DFT results

## LaIr₃Ge₂ [P6/mmm], neutral La vacancy, pure-element reservoirs, 36-atom supercell
PET-OMAD-S (machine-learned potential) results
ΔE_f: 4.3 eV